Calculated properties

| Compound | Case | Functional | Result |
|---|---|---|---|
| one aluminum atom incorporated on the silicon sublattice of NiSi at 4.9 Å below the Ni/Si-terminated (111) face | crystal axes b, a, c in order of increasing length | rev-vdW-DF2 | height of Al above the clean surface's top atoms -4.87 Å; displacement of Al from the lattice site 0.09 Å; distance from Al to the nearest Ni 2.38 Å; distance from Al to the nearest Si 2.69 Å; Bader charge of Al 1.77 e; largest displacement of a host atom 0.15 Å |
| single Al dopant replacing a host atom 4.6 Å under the Ru(10-10) surface | - | rev-vdW-DF2 | height of Al above the clean surface's top atoms -4.60 Å; displacement of Al from the lattice site 0.01 Å; distance from Al to the nearest Ru 2.66 Å; Bader charge of Al 1.84 e; largest displacement of a host atom 0.03 Å |
| Al in place of one Mo atom 5.0 Å below the Si-terminated tetragonal MoSi2(112) surface | - | rev-vdW-DF2 | height of Al above the clean surface's top atoms -4.98 Å; displacement of Al from the lattice site 0.06 Å; distance from Al to the nearest Si 2.66 Å; distance from Al to the nearest Mo 3.14 Å; Bader charge of Al 1.66 e; largest displacement of a host atom 0.24 Å |